Simulation summary

Compound	System	Theory	Remark	E_ads (negative for stable adsorption) [eV]
AlMe3 adsorbed on α-cristobalite SiO2(101) with 4.9 F per nm²	adsorbed as the whole molecule, 0.61 per square nanometre	ωB97M-V//r2SCAN+rVV10	not checked against measurements; counts from the monomer, though the vapour can be largely dimers	-0.53
HfF4 adsorbed on Si(100)-(2×1) with one OH and one H per dimer, all OH on the same side of the row	adsorbed as the whole molecule, 0.85 per square nanometre	rev-vdW-DF2//r2SCAN+rVV10	not checked against measurements	-1.28